Calculated properties

r2SCAN+rVV10 predicts that Mg4NiTl (No. 97) has a density of states N(E) averaged over approximately E_F ± 0.2 eV of 0.370 states/eV per atom.
PBEsol predicts that Pt3Rh (No. 221) has a density of states N(E) averaged over approximately E_F ± 0.2 eV of 1.765 states/eV per atom and an average band velocity magnitude at E_F of 3.561 10⁵ m/s.
r²SCAN gives Hf2InO (R3m) a density of states N(E) averaged over approximately E_F ± 0.2 eV of 0.691 states/eV per atom, an average band velocity magnitude at E_F of 2.713 10⁵ m/s, a Drude plasma energy ħω_p averaged over directions of 3.522 eV, a free-carrier plasma energy in the ab plane of 3.617 eV, an intraband plasma frequency ω_p (E ∥ c) of 3.324 eV and an orientationally averaged ρλ figure of merit of 16.80 10⁻¹⁶ Ω m².
PBEsol predicts that Au2InSn (No. 119) has a density of states N(E) averaged over approximately E_F ± 0.2 eV of 0.351 states/eV per atom, an average band velocity magnitude at E_F of 10.12 10⁵ m/s, a Drude plasma energy ħω_p averaged over directions of 7.273 eV, a free-carrier plasma energy in the ab plane of 7.418 eV, an intraband plasma frequency ω_p (E ∥ c) of 6.974 eV and an orientationally averaged ρλ figure of merit of 10.71 10⁻¹⁶ Ω m².
r²SCAN predicts that TaNi2B2 (No. 139) (lattice parameters set to HfNi2B2 values) has a density of states N(E) averaged over approximately E_F ± 0.2 eV of 0.613 states/eV per atom, a Drude plasma energy ħω_p averaged over directions of 5.201 eV, a free-carrier plasma energy in the ab plane of 4.069 eV, an intraband plasma frequency ω_p (E ∥ c) of 6.931 eV, an orientationally averaged ρλ figure of merit of 9.170 10⁻¹⁶ Ω m² and an ab-plane ρ × λ of 14.28 10⁻¹⁶ Ω m².
r2SCAN+D3(BJ) gives D022 NbAl3 (I4/mmm) (-2.4% biaxial strain in the (110) plane) a density of states N(E) averaged over approximately E_F ± 0.2 eV of 0.137 states/eV per atom, a strain energy of 21.83 meV atom⁻¹ and a mean in-plane stress σ_∥ (positive = tensile) of -9.845 GPa.
PBEsol gives Hf6CO2 (No. 162) a density of states N(E) averaged over approximately E_F ± 0.2 eV of 0.782 states/eV per atom, a shear modulus (VRH average) of 84.00 GPa, a Young's modulus (Voigt–Reuss–Hill average) of 218.4 GPa, a C11 of 303.2 GPa, a C12 of 123.4 GPa and a C13 of 117.7 GPa.
LDA gives WHfNbO6 (P1) a density of states N(E) averaged over approximately E_F ± 0.2 eV of 0.463 states/eV per atom.
PBEsol+SOC gives NbVMn2 (No. 225) (lattice parameters set to NbVMo2 values) (remark: doubtful) a density of states N(E) averaged over approximately E_F ± 0.2 eV of 0.855 states/eV per atom, a maximum atom-resolved spin moment of 1.745 μB and a largest orbital moment magnitude on any atom of 0.035 μB.
SCAN predicts that MoCu (No. 11) (lattice parameters set to MoAg values) has a density of states N(E) averaged over approximately E_F ± 0.2 eV of 0.547 states/eV per atom.
OFR2 predicts that ScPdIn (No. 63) has a density of states N(E) averaged over approximately E_F ± 0.2 eV of 0.486 states/eV per atom.
r²SCAN gives ω-Nb (P6/mmm) a density of states N(E) averaged over approximately E_F ± 0.2 eV of 0.942 states/eV per atom and an average band velocity magnitude at E_F of 4.893 10⁵ m/s.